DFT results

Crystal & Space group & Case & Functional & Result \\
\hline
4H-CSi & - & O_i-Ti_Si, 4H polytype, charge +1, spin 1/2, on the quasi-cubic site of Si, about Cs symmetry, nucleus: C with 1 O at 1.37 Å, 2 Si at 1.84 Å and 1 Ti at 2.35 Å, with the most spin & DD-PBE0 on HSE06 geometries & ¹³C Fermi contact term a 53.1 MHz; anisotropic ¹³C HFC A_aniso (A∥ = A_iso + 2A_aniso) 52.0 MHz; net spin within the atom's Voronoi cell 0.520 electrons \\
C & Fd-3m & Mg_C-As_C, charge 0, spin 1/2, about C3v symmetry, nucleus: C with 4 C at 1.53 to 1.54 Å, 6.1 Å from the atom with the most spin, mean of 3 alike & HSE06 & ¹³C Fermi contact term a 6.84 MHz; anisotropic ¹³C HFC A_aniso (A∥ = A_iso + 2A_aniso) 0.75 MHz; net spin within the atom's Voronoi cell 0.005 electrons; site-projected net spin of s character (PAW sphere) 0.001 electrons; PAW-sphere p spin population of the atom 0.003 electrons \\